Calculated properties

1. Sn2GeSi4C3 (space group Cm): r2SCAN meta-GGA (remark: doubtful: the cell and its end members may not have kept one structure) energy of mixing from Sn3Si4C3 and Ge3Si4C3 in the Cm structure 1.912 meV/atom